Relaxed structures from a DFT study of N on B's site at the perfect screw dislocation in BN (F-43m)

They can include metastable forms and reference structures, such as a clean host or a free molecule. Learned potentials proposed many of the starting structures, and made any amorphous part.

The defect in the perfect supercell (B287N289), relaxed in r2SCAN:
576
Lattice="13.2641 -12.5055 0 13.2641 12.5055 0 0 0 10.2107" pbc="T T T"
N 13.264 -10.944 0
B 14.739 -10.421 0
B 11.791 -8.339 -0.001
N 7.37 -6.775 0
B 8.843 -6.254 0
N 8.843 -4.69 0
B 5.896 -4.169 0.002
B 10.317 -4.169 -0.001
B 19.183 -4.154 0.008
N 5.896 -2.605 0.002
N 10.316 -2.606 0
N 23.574 -2.618 0.005
B 2.947 -2.085 0.003
B 7.369 -2.084 0.001
B 11.79 -2.084 -0.001
B 20.628 -2.112 0.009
N 2.948 -0.521 0.002
N 7.369 -0.521 0.001
N 11.79 -0.522 0.001
N 25.052 -0.526 0.001
B 4.422 0.001 0.001
B 8.843 0.001 0.002
B 13.263 0.001 0
N 4.423 1.565 0.001
N 8.844 1.564 0.003
N 13.264 1.563 0.002
B 5.897 2.087 0.002
B 10.318 2.085 0.005
B 14.737 2.085 0.001
N 10.32 3.645 0.009
N 14.739 3.647 0.004
N 5.899 3.652 0.001
B 7.377 4.177 0.006
B 11.791 4.17 0.009
B 16.212 4.169 0.002
B 20.634 4.167 -0.001
N 7.379 5.742 0.005
N 11.793 5.73 0.012
N 16.213 5.731 0.004
B 13.264 6.252 0.009
B 17.686 6.253 0.002
N 13.268 7.814 0.01
N 17.687 7.816 0.003
B 14.738 8.335 0.006
N 14.738 9.899 0.004
B 11.786 10.411 0.006
B 13.263 12.503 0.001
B 8.874 6.285 0.052
B 10.297 8.297 0.052
N 8.957 7.735 0.191
B 12.527 -10.423 1.276
N 12.528 -8.859 1.275
N 16.95 -8.857 1.276
B 9.58 -8.339 1.275
B 14.003 -8.337 1.275
N 9.58 -6.775 1.275
N 14.003 -6.774 1.273
N 18.425 -6.772 1.274
B 6.633 -6.253 1.277
B 11.054 -6.254 1.275
B 15.478 -6.252 1.272
N 6.633 -4.69 1.277
N 11.054 -4.69 1.275
N 15.48 -4.689 1.268
N 19.909 -4.692 1.266
B 8.106 -4.169 1.277
B 12.527 -4.169 1.274
B 16.956 -4.167 1.268
B 21.425 -4.207 1.275
N 3.685 -2.605 1.279
N 8.106 -2.606 1.277
N 12.527 -2.606 1.274
N 16.95 -2.605 1.268
N 21.377 -2.617 1.266
B 5.158 -2.084 1.278
B 9.579 -2.084 1.277
B 13.999 -2.084 1.273
B 18.421 -2.083 1.272
B 22.843 -2.094 1.273
N 0.737 -0.521 1.278
N 5.158 -0.521 1.278
N 9.579 -0.521 1.278
N 14 -0.521 1.275
N 18.422 -0.523 1.268
N 22.844 -0.524 1.274
B 2.211 0 1.278
B 6.632 0.001 1.278
B 11.053 0 1.278
B 15.473 0.001 1.273
B 19.897 -0.008 1.268
B 24.317 -0.004 1.276
N 2.211 1.563 1.277
N 6.632 1.564 1.278
N 11.055 1.561 1.281
N 15.474 1.563 1.276
N 19.897 1.557 1.269
N 24.318 1.561 1.275
B 3.685 2.085 1.277
B 8.107 2.086 1.28
B 12.527 2.084 1.281
B 16.948 2.085 1.275
B 21.371 2.08 1.273
N 8.109 3.646 1.283
N 12.529 3.646 1.284
N 16.949 3.647 1.277
N 21.371 3.644 1.274
B 5.161 4.171 1.276
B 9.591 4.16 1.298
B 14.001 4.168 1.282
B 18.423 4.168 1.276
N 9.602 5.691 1.318
N 14.004 5.731 1.285
N 18.423 5.731 1.277
B 11.064 6.246 1.303
B 6.641 6.257 1.273
B 15.476 6.253 1.282
N 11.099 7.808 1.318
N 15.478 7.815 1.282
B 12.539 8.329 1.298
B 16.949 8.337 1.28
N 12.53 9.898 1.283
B 14 10.42 1.28
N 16.212 -6.773 2.549
B 13.265 -6.253 2.55
B 17.687 -6.252 2.547
N 13.265 -4.69 2.548
N 17.687 -4.689 2.542
B 14.738 -4.168 2.546
B 19.167 -4.171 2.538
N 14.737 -2.605 2.547
N 19.16 -2.606 2.541
B 16.209 -2.083 2.546
B 20.638 -2.091 2.539
N 16.21 -0.52 2.547
N 20.633 -0.523 2.542
B 17.684 0.001 2.546
B 22.107 -0.002 2.547
N 17.685 1.564 2.548
N 22.107 1.562 2.549
B 19.159 2.083 2.547
N 13.264 -10.943 2.553
B 14.738 -10.422 2.553
N 10.317 -8.859 2.551
N 14.739 -8.858 2.552
B 11.791 -8.338 2.551
B 16.213 -8.337 2.551
N 7.37 -6.775 2.552
N 11.791 -6.775 2.551
B 8.843 -6.254 2.552
N 8.843 -4.69 2.553
B 5.896 -4.169 2.554
B 10.316 -4.169 2.552
N 5.895 -2.605 2.554
N 10.316 -2.606 2.553
N 23.583 -2.609 2.556
B 2.948 -2.084 2.556
B 7.369 -2.084 2.554
B 11.789 -2.084 2.552
N 2.948 -0.521 2.554
N 7.369 -0.521 2.554
N 11.79 -0.522 2.554
N 25.054 -0.522 2.554
B 0 -0.001 2.554
B 4.421 0 2.554
B 8.843 0 2.555
B 13.263 0 2.553
N 4.422 1.564 2.553
N 8.844 1.561 2.557
N 13.264 1.563 2.556
B 5.896 2.085 2.554
B 10.32 2.08 2.562
B 14.737 2.085 2.554
B 23.581 2.083 2.551
N 5.896 3.648 2.554
N 10.324 3.633 2.571
N 14.739 3.647 2.557
N 19.16 3.646 2.55
B 7.373 4.17 2.555
B 11.795 4.164 2.567
B 16.212 4.169 2.555
B 20.634 4.167 2.551
N 7.373 5.731 2.556
N 11.802 5.724 2.574
N 16.213 5.732 2.557
B 8.857 6.246 2.571
B 13.271 6.25 2.567
B 17.686 6.253 2.555
N 8.852 7.809 2.603
N 13.28 7.814 2.571
N 17.687 7.816 2.556
B 10.328 8.326 2.571
B 14.743 8.335 2.563
N 14.74 9.9 2.558
B 11.79 10.417 2.555
B 12.528 -10.422 3.828
N 12.528 -8.859 3.828
N 16.949 -8.858 3.828
B 9.58 -8.338 3.828
B 14.001 -8.338 3.828
N 9.58 -6.775 3.828
N 14.001 -6.774 3.826
N 18.422 -6.773 3.826
B 6.633 -6.253 3.829
B 11.054 -6.253 3.828
B 15.474 -6.253 3.824
N 6.633 -4.69 3.83
N 11.053 -4.69 3.827
N 15.473 -4.689 3.821
N 19.894 -4.689 3.819
B 8.106 -4.169 3.829
B 12.526 -4.169 3.826
B 16.945 -4.168 3.816
B 21.375 -4.172 3.828
N 3.686 -2.605 3.832
N 8.106 -2.606 3.83
N 12.526 -2.606 3.827
N 16.945 -2.604 3.818
N 21.369 -2.603 3.819
B 5.159 -2.084 3.831
B 9.579 -2.084 3.83
B 13.998 -2.084 3.825
B 18.419 -2.082 3.815
B 22.844 -2.086 3.823
N 0.737 -0.522 3.831
N 5.159 -0.521 3.831
N 9.58 -0.522 3.831
N 14 -0.521 3.827
N 18.42 -0.519 3.819
N 22.843 -0.521 3.826
B 2.211 0 3.83
B 6.632 0 3.83
B 11.054 -0.001 3.833
B 15.472 0.001 3.825
B 19.894 0.003 3.817
B 24.318 -0.001 3.828
N 2.211 1.563 3.829
N 6.632 1.563 3.831
N 11.055 1.56 3.837
N 15.474 1.564 3.828
N 19.895 1.565 3.822
N 24.318 1.562 3.828
B 3.685 2.084 3.829
B 8.107 2.084 3.832
B 12.528 2.083 3.835
B 16.947 2.086 3.826
B 21.37 2.085 3.825
N 8.107 3.647 3.835
N 12.531 3.644 3.841
N 16.949 3.648 3.829
N 21.371 3.647 3.827
B 5.159 4.169 3.828
B 9.584 4.165 3.842
B 14.003 4.167 3.837
B 18.423 4.169 3.828
N 14.006 5.73 3.841
N 18.424 5.732 3.83
B 11.059 6.249 3.847
B 6.634 6.253 3.823
B 15.477 6.252 3.836
N 15.479 7.815 3.838
B 12.533 8.334 3.842
B 16.95 8.337 3.834
N 12.529 9.899 3.835
B 14.002 10.42 3.833
N 9.585 5.725 3.852
N 11.062 7.813 3.852
N 13.264 -10.943 5.106
B 14.738 -10.422 5.105
N 10.317 -8.859 5.104
N 14.738 -8.858 5.104
B 11.791 -8.338 5.104
B 16.212 -8.337 5.103
N 7.37 -6.774 5.105
N 11.791 -6.775 5.104
N 16.211 -6.774 5.102
B 8.844 -6.253 5.105
B 13.264 -6.253 5.103
B 17.683 -6.252 5.097
N 8.843 -4.69 5.105
N 13.262 -4.69 5.101
N 17.677 -4.688 5.091
B 5.896 -4.169 5.107
B 10.317 -4.169 5.105
B 14.733 -4.168 5.098
B 19.148 -4.167 5.081
N 5.896 -2.605 5.107
N 10.316 -2.606 5.105
N 14.734 -2.605 5.099
N 19.152 -2.6 5.088
N 23.58 -2.605 5.107
B 2.948 -2.085 5.108
B 7.369 -2.084 5.107
B 11.79 -2.085 5.105
B 16.205 -2.082 5.095
B 20.628 -2.075 5.081
N 2.948 -0.521 5.107
N 7.369 -0.521 5.107
N 11.79 -0.523 5.107
N 16.208 -0.519 5.098
N 20.628 -0.514 5.092
N 25.054 -0.522 5.106
B 0 -0.001 5.106
B 4.422 0 5.107
B 8.843 0 5.108
B 13.263 0 5.106
B 17.681 0.005 5.095
B 22.105 0.002 5.098
N 4.422 1.564 5.106
N 8.843 1.563 5.11
N 13.265 1.562 5.109
N 17.684 1.566 5.1
N 22.107 1.564 5.102
B 5.896 2.085 5.106
B 10.318 2.084 5.114
B 14.738 2.084 5.107
B 19.158 2.088 5.099
B 23.581 2.084 5.103
N 5.896 3.648 5.106
N 10.317 3.649 5.12
N 14.74 3.646 5.11
N 19.159 3.649 5.103
B 7.37 4.169 5.107
B 11.792 4.168 5.118
B 16.213 4.168 5.108
B 20.634 4.169 5.104
N 7.369 5.733 5.107
N 11.791 5.731 5.123
N 16.215 5.731 5.11
B 8.842 6.254 5.114
B 13.266 6.251 5.118
B 17.687 6.253 5.108
N 8.839 7.819 5.103
N 13.263 7.815 5.121
N 17.688 7.816 5.109
B 10.316 8.337 5.114
B 14.739 8.336 5.114
N 14.738 9.899 5.11
B 11.791 10.42 5.108
B 21.349 -4.154 6.327
B 12.528 -10.422 6.381
N 12.528 -8.859 6.381
N 16.949 -8.857 6.381
B 9.581 -8.338 6.381
B 14.002 -8.338 6.381
N 9.581 -6.775 6.381
N 14.001 -6.774 6.38
N 18.421 -6.772 6.378
B 6.633 -6.253 6.383
B 11.054 -6.254 6.381
B 15.474 -6.253 6.377
B 19.891 -6.25 6.371
N 6.633 -4.69 6.383
N 11.053 -4.691 6.381
N 15.468 -4.689 6.373
N 19.879 -4.685 6.353
B 8.106 -4.169 6.383
B 12.526 -4.169 6.38
B 16.934 -4.165 6.363
N 3.685 -2.605 6.385
N 8.106 -2.606 6.383
N 12.526 -2.606 6.38
N 16.939 -2.601 6.368
N 21.36 -2.591 6.353
B 5.159 -2.084 6.384
B 9.58 -2.084 6.383
B 13.999 -2.084 6.378
B 18.407 -2.074 6.36
B 22.839 -2.081 6.371
N 0.736 -0.522 6.384
N 5.159 -0.521 6.383
N 9.58 -0.521 6.384
N 14 -0.522 6.38
N 18.415 -0.514 6.368
N 22.842 -0.521 6.378
B 2.211 -0.001 6.383
B 6.633 0 6.383
B 11.054 0 6.384
B 15.473 0.001 6.378
B 19.888 0.012 6.364
B 24.318 -0.001 6.38
N 2.211 1.563 6.382
N 6.633 1.565 6.384
N 11.054 1.563 6.387
N 15.475 1.563 6.381
N 19.893 1.569 6.374
N 24.317 1.562 6.381
B 3.685 2.084 6.382
B 8.107 2.085 6.386
B 12.528 2.084 6.387
B 16.948 2.086 6.379
B 21.37 2.085 6.378
N 12.529 3.646 6.39
N 16.95 3.647 6.383
N 21.371 3.647 6.38
N 8.106 3.65 6.388
B 5.159 4.169 6.38
B 9.579 4.172 6.396
B 14.003 4.168 6.388
B 18.423 4.169 6.381
N 9.572 5.75 6.405
N 14.004 5.73 6.391
N 18.424 5.731 6.383
B 11.052 6.254 6.4
B 15.476 6.252 6.388
N 11.034 7.817 6.405
N 15.476 7.815 6.388
B 12.524 8.337 6.397
B 16.95 8.336 6.386
N 12.525 9.899 6.388
B 14.002 10.42 6.386
B 17.685 -6.249 7.649
N 17.667 -4.684 7.636
B 19.116 -4.152 7.604
N 19.138 -2.59 7.631
B 16.207 -2.082 7.65
B 20.603 -2.049 7.604
N 20.622 -0.506 7.637
B 17.682 0.003 7.65
B 22.103 -0.002 7.65
N 8.777 7.862 7.626
N 13.264 -10.944 7.658
B 14.739 -10.422 7.658
N 10.317 -8.861 7.657
N 14.739 -8.858 7.657
B 11.791 -8.339 7.657
B 16.214 -8.336 7.657
N 7.37 -6.775 7.658
N 11.791 -6.775 7.657
N 16.214 -6.772 7.655
B 8.844 -6.254 7.658
B 13.265 -6.254 7.656
N 8.843 -4.69 7.658
N 13.264 -4.69 7.656
B 5.896 -4.169 7.66
B 10.317 -4.169 7.658
B 14.736 -4.168 7.653
N 5.896 -2.605 7.66
N 10.317 -2.606 7.658
N 14.736 -2.605 7.654
N 23.576 -2.608 7.662
B 2.948 -2.085 7.661
B 7.369 -2.084 7.659
B 11.79 -2.085 7.658
N 2.948 -0.521 7.66
N 7.369 -0.52 7.66
N 11.79 -0.522 7.659
N 16.21 -0.52 7.653
N 25.052 -0.525 7.659
B 0 -0.002 7.66
B 4.422 0 7.66
B 8.843 0.001 7.66
B 13.264 0 7.658
N 4.423 1.565 7.659
N 8.843 1.564 7.662
N 13.265 1.562 7.661
N 17.685 1.564 7.655
N 22.106 1.56 7.655
B 5.897 2.085 7.66
B 10.317 2.086 7.664
B 14.738 2.084 7.66
B 19.158 2.085 7.654
B 23.581 2.081 7.657
N 14.739 3.647 7.662
N 19.16 3.647 7.657
N 5.897 3.651 7.659
N 10.317 3.65 7.668
B 7.372 4.166 7.663
B 11.792 4.169 7.667
B 16.212 4.169 7.661
B 20.634 4.168 7.657
N 7.37 5.737 7.662
N 11.792 5.731 7.669
N 16.213 5.731 7.662
B 8.831 6.248 7.694
B 13.264 6.251 7.668
B 17.686 6.252 7.661
N 13.262 7.815 7.668
N 17.687 7.816 7.661
B 14.737 8.336 7.665
B 10.317 8.35 7.694
N 14.738 9.899 7.662
B 11.794 10.419 7.663
N 21.154 -4.016 8.568
B 12.527 -10.425 8.934
N 12.527 -8.861 8.934
N 16.954 -8.852 8.934
B 9.58 -8.339 8.934
B 14.002 -8.338 8.933
N 9.58 -6.776 8.934
N 14.003 -6.774 8.932
N 18.438 -6.753 8.93
B 6.633 -6.253 8.935
B 11.054 -6.254 8.934
B 15.477 -6.252 8.931
N 6.633 -4.69 8.936
N 11.054 -4.691 8.934
N 15.476 -4.688 8.93
N 19.891 -4.642 8.856
B 8.106 -4.169 8.935
B 12.527 -4.169 8.933
B 16.947 -4.165 8.923
N 3.685 -2.605 8.937
N 8.106 -2.606 8.935
N 12.527 -2.606 8.933
N 16.947 -2.603 8.926
N 21.324 -2.617 8.856
B 5.159 -2.084 8.936
B 9.579 -2.084 8.935
B 14 -2.084 8.932
B 18.414 -2.079 8.919
B 22.858 -2.113 8.937
N 0.736 -0.522 8.936
N 5.159 -0.52 8.936
N 9.58 -0.521 8.936
N 14.001 -0.521 8.933
N 18.42 -0.52 8.927
N 22.829 -0.543 8.93
B 2.211 0 8.936
B 6.633 0.001 8.936
B 11.053 0 8.936
B 15.473 0.001 8.932
B 19.892 -0.001 8.924
B 24.316 -0.01 8.935
N 2.212 1.565 8.935
N 6.633 1.565 8.936
N 11.054 1.563 8.938
N 15.475 1.563 8.934
N 19.896 1.561 8.931
N 24.314 1.556 8.934
B 3.687 2.087 8.935
B 8.108 2.086 8.939
B 12.527 2.085 8.938
B 16.948 2.085 8.933
B 21.37 2.081 8.932
N 12.529 3.647 8.941
N 16.949 3.647 8.935
N 21.37 3.645 8.933
N 8.108 3.651 8.94
B 5.167 4.174 8.935
B 9.582 4.176 8.948
B 14.001 4.168 8.94
B 18.423 4.168 8.935
N 14.003 5.731 8.941
N 18.424 5.731 8.936
B 6.664 6.249 8.937
B 11.05 6.255 8.948
B 15.475 6.252 8.939
N 15.476 7.815 8.939
B 12.522 8.333 8.948
B 16.949 8.336 8.938
N 12.525 9.897 8.94
B 14 10.419 8.939
N 9.581 5.74 8.95
N 11.046 7.812 8.95
N 10.317 -8.861 10.209
N 14.74 -8.857 10.209
B 16.215 -8.335 10.21
N 11.791 -6.775 10.209
N 16.218 -6.77 10.206
B 13.265 -6.253 10.209
B 17.695 -6.249 10.208
N 13.265 -4.69 10.208
N 17.706 -4.686 10.192
B 14.739 -4.168 10.206
N 14.738 -2.605 10.207
N 19.161 -2.607 10.201
B 16.21 -2.083 10.205
N 16.211 -0.521 10.206
N 20.637 -0.542 10.192
B 17.683 0.001 10.205
B 22.107 -0.011 10.208
N 17.685 1.563 10.208
N 22.106 1.556 10.207
B 19.159 2.083 10.207
B 23.58 2.079 10.21
N 19.16 3.646 10.21
